Simulation summary

[r²SCAN] sinoite (disilicon dinitride oxide), oxygen vacancy paired with a boron-on-silicon substitution, charge state -1 (remark: such values missed their lab check): nitrogen 1s initial-state chemical shift in binding energy, referenced to the perfect lattice and averaged over the 2 atoms in the lower-valued of 2 distinct sets lying 1.9 Å from the centre of the defect = -0.50 eV, N 1s BE shift vs. defect-free bulk in the initial-state approximation (single atom 1.9 Å from the defect centre, higher-valued of 2 environments at this distance) = -0.36 eV, initial-state chemical shift of the nitrogen 1s binding energy for one atom 3.2 Å from the centre of the defect, referenced to the perfect lattice = -0.61 eV, nitrogen 1s initial-state chemical shift in binding energy, referenced to the perfect lattice and averaged over the 2 atoms in the lower-valued of 2 distinct sets lying 3.4 Å from the centre of the defect = -1.23 eV, N 1s BE shift vs. defect-free bulk in the initial-state approximation (single atom 3.4 Å from the defect centre, higher-valued of 2 environments at this distance) = -0.56 eV, initial-state chemical shift of the nitrogen 1s binding energy for one atom 3.8 Å from the centre of the defect, referenced to the perfect lattice = -1.19 eV
[r²SCAN] β-trisilicon tetranitride (P63/m), nitrogen vacancy paired with a silicon-on-nitrogen antisite, charge state -2, at the N site coordinated by 3 Si at 1.73–1.74 Å (remark: such values missed their lab check): initial-state chemical shift of the nitrogen 1s binding energy for one atom 2.7 Å from the centre of the defect, referenced to the perfect lattice = -1.82 eV, initial-state chemical shift of the nitrogen 1s binding energy for one atom 2.8 Å from the centre of the defect, referenced to the perfect lattice = -0.85 eV, initial-state chemical shift of the nitrogen 1s binding energy for one atom 2.9 Å from the centre of the defect, referenced to the perfect lattice = -1.45 eV, N 1s EB(defective) − EB(pristine), initial state only, single atom, 3rd highest value of 3 kinds of site at 3.3 Å from the defect centre = -1.26 eV, nitrogen 1s initial-state chemical shift in binding energy, referenced to the perfect lattice, for the atom with the 2nd highest value among 3 distinct kinds lying 3.3 Å from the centre of the defect = -1.08 eV, initial-state N 1s BE shift vs. pristine bulk (one atom at 3.3 Å from the defect center, highest-valued of 3 distinct environments there) = -0.85 eV
[r²SCAN] wurtzite gallium mononitride (P63mc), nitrogen vacancy paired with a tin-on-gallium substitution, charge state +2 (remark: such values missed their lab check): initial-state N 1s core-level binding-energy shift relative to the perfect crystal, averaged over 3 atoms 2.6 Å from the defect center = 0.96 eV, initial-state chemical shift of the nitrogen 1s binding energy for one atom 3.1 Å from the centre of the defect, referenced to the perfect lattice = 1.04 eV, initial-state N 1s core-level binding-energy shift relative to the perfect crystal, averaged over 3 atoms 3.3 Å from the defect center = 0.97 eV, initial-state N 1s core-level binding-energy shift relative to the perfect crystal, averaged over 2 atoms 3.7 Å from the defect center = 0.99 eV, initial-state N 1s core-level binding-energy shift relative to the perfect crystal, averaged over 2 atoms 3.9 Å from the defect center = 0.98 eV
[r²SCAN] wurtzite AlN (P63mc), Al on N's site, charge -2 (remark: such values missed their lab check): nitrogen 1s initial-state chemical shift in binding energy, referenced to the perfect lattice and averaged over the 4 atoms in the lower-valued of 2 distinct sets lying 3.2 Å from the centre of the defect = -1.13 eV, N 1s BE shift vs. defect-free bulk in the initial-state approximation (single atom 3.2 Å from the defect centre, higher-valued of 2 environments at this distance) = -1.08 eV, nitrogen 1s initial-state chemical shift in binding energy, referenced to the perfect lattice and averaged over the 4 atoms in the lower-valued of 2 distinct sets lying 3.3 Å from the centre of the defect = -1.15 eV, mean N 1s BE shift vs. defect-free bulk in the initial-state approximation (3 atoms 3.3 Å from the defect centre, higher-valued of 2 groups at this distance) = -1.07 eV
[r²SCAN] h-boron nitride (P63/mmc), boron vacancy, -3 charge state, lattice parameters fixed at experimental values (remark: such values missed their lab check): N 1s BE shift vs. defect-free bulk in the initial-state approximation (single atom 3.9 Å from the defect centre, higher-valued of 2 environments at this distance) = -2.72 eV